Simulation summary

Within AM05, Li2PtGa (F-43m) is found to have a density of states within about 0.2 eV of the Fermi level of 0.335 states/eV per atom, a mean Fermi velocity of 8.770 10⁵ m/s, a Drude plasma energy (mean over directions) of 7.433 eV and a resistivity times mean free path, ρλ (mean over directions) of 8.529 10⁻¹⁶ Ω m².